Computed values

When the point defect Cl_Br (5-fold site) in Na2FeBr4 (Cmmm) (25% Cl-doped) is calculated with HSE06 hybrid DFT, the lattice parameter along the a axis is 8.328 Å, the avg. dopant–NN distance (5 neighbors) is 2.773 Å and the lattice volume change on a per-atom basis is -4.951 %. When PdAl2 (Fm-3m) is calculated with r2SCAN meta-GGA, the lattice parameter along the a axis is 5.903 Å, the ρ_calc is 5.180 g/cc, the mean NN distance is 2.556 Å and the separation of the closest pair of atoms is 2.556 Å. When In substituting for Ge in wurtzite-stannite Cu2HgGeS4 (Pmn21) (1 in 4) is calculated with r2SCAN meta-GGA, the lattice parameter along the a axis is 7.723 Å, the unit-cell parameter b is 6.599 Å, the lattice constant c is 6.359 Å, the avg. dopant–NN distance (4 neighbors) is 2.456 Å and the lattice volume change on a per-atom basis is 1.780 %. We ran DFT (PBEsol) on a (10-11)-oriented slab of V7Co6 (approximately 8 Å thick) and found that its lattice parameter along the a axis is 4.656 Å, its unit-cell parameter b is 16.17 Å, its mean NN distance is 2.349 Å and its geometric thickness (center to center of the outermost atoms) is 7.215 Å. We ran r2SCAN meta-GGA on In substituting for Mg (14-fold site) in Mg4Rh2AuCu (R-3m) (1 in 16) and found that its lattice parameter along the a axis is 4.433 Å, its lattice constant c is 21.78 Å, its avg. dopant–NN distance (14 neighbors) is 2.904 Å and its lattice volume change on a per-atom basis is 0.766 %. When the point defect As_Si in Mg2LaSi2 (I4/mmm) (6.25% As-doped) is calculated with r2SCAN meta-GGA, the lattice parameter along the a axis is 4.337 Å, the lattice constant c is 11.51 Å, the average distance from the dopant site to its nearest neighbor is 2.597 Å and the lattice volume change on a per-atom basis is 0.145 %. We ran r2SCAN meta-GGA on BaIrRhCu (R3m) and found that its lattice parameter along the a axis is 4.366 Å and its lattice constant c is 16.51 Å. We ran r2SCAN meta-GGA on the point defect Pb_Al in SrAl2P2 (P63/mmc) (1 of 12 replaced) and found that its lattice parameter along the a axis is 3.927 Å, its lattice constant c is 17.35 Å, its avg. dopant–NN distance (4 neighbors) is 2.719 Å and its lattice volume change on a per-atom basis is 1.754 %.